Simulation summary

PET-MAD-S 1.6 (machine-learned potential) predicts that TaNb4N5 in Cm (-3% uniaxial strain along [001], other dimensions held) has a strain-induced change in total energy of 18.38 meV/atom and an applied uniaxial stress (σ > 0 for tension) of -18.68 GPa.
PET-OMat-S (machine-learned potential) gives Mg8S7Se in P3m1 (-1% strain applied along the [0001] axis) a strain-induced change in total energy of 0.498 meV/atom and an applied uniaxial stress (σ > 0 for tension) of -0.662 GPa.
PET-OMat-S (machine-learned potential) gives PdNiSn2 in Pmc21 (-1.5% uniaxial strain along [010]) a strain-induced change in total energy of 0.582 meV/atom and an applied uniaxial stress (σ > 0 for tension) of -0.669 GPa.
r2SCAN predicts that BiAgI4 in Imma (shear strain of +1.5% between the [100] and [001] directions) has a strain-induced change in total energy of 0.176 meV/atom and a shear stress of 0.095 GPa.